{"compound": "CuNb5O6", "space_group": "No. 123", "system": "large pair separation", "method": "DFT (PBEsol)", "shortest Cu···Cu pair distance d_min [Å]": 4.092}
{"compound": "CuPt4Rh5Ru10", "space_group": "No. 6", "system": "closely spaced impurity pair", "method": "r2SCAN meta-GGA", "shortest Cu···Cu pair distance d_min [Å]": 2.716}
{"compound": "Ti16Cu2Ag9", "space_group": "C2/m", "system": "far pair", "method": "r2SCAN meta-GGA", "shortest Cu···Cu pair distance d_min [Å]": 4.875}
{"compound": "CuGa7Te9", "space_group": "No. 1", "system": "large pair separation", "method": "DFT (PBEsol)", "shortest Cu···Cu pair distance d_min [Å]": 4.400}